Q: What does PBE give for NiCoMo2(110) surface (Pmmm, No. 47) (8.6 Å film)?
A: The average DOS within approximately ±0.2 eV of the Fermi level is 1.026 states/eV per atom.

Q: What does PBEsol give for FeMnTe2(10-10) surface (P-3m1, No. 164) (10.6 Å film) (remark: doubtful)?
A: The average DOS within approximately ±0.2 eV of the Fermi level is 0.758 states/eV per atom and the degree of spin polarisation around E_F is -18.84 %.

Q: What does LDA give for Ge2SbAuTe5 (P3m1)?
A: The average DOS within approximately ±0.2 eV of the Fermi level is 0.649 states/eV per atom.

Task: estimate the PBE result for FeB-type NiY.
Answer: average DOS within approximately ±0.2 eV of the Fermi level 0.740 states/eV per atom

Task: estimate the PBEsol result for C14 Al2Hf(10-10) surface (P63/mmc, No. 194) (9.0 Å film).
Answer: average DOS within approximately ±0.2 eV of the Fermi level 0.485 states/eV per atom

Q: What does PBEsol give for Cu2As (P4/nmm, No. 129)?
A: The average DOS within approximately ±0.2 eV of the Fermi level is 0.323 states/eV per atom.

Task: estimate the rev-vdW-DF2 result for a nanosheet of Fe2PBr (P4mm, No. 99) (3 layers).
Answer: average DOS within approximately ±0.2 eV of the Fermi level 0.697 states/eV per atom, degree of spin polarisation around E_F -21.44 % and largest atomic spin magnetic moment 2.266 μ_B

Task: estimate the WC result for the (111) surface of L12 TiPd3 (Pm-3m) (4.5 Å film).
Answer: average DOS within approximately ±0.2 eV of the Fermi level 0.915 states/eV per atom